First-principles data

InCuMg2S4 (space group I-42m); PET-OMat-S (machine-learned potential); incompressibility 60 GPa
Ga2In2NAs3 (space group Cm); GGA-PBEsol; incompressibility 73 GPa
PtTiSi (space group Pnma); GGA-PBEsol; incompressibility 206 GPa
ordered Rb1.5K0.5N2F (space group Cm); GGA-PBEsol; incompressibility 24 GPa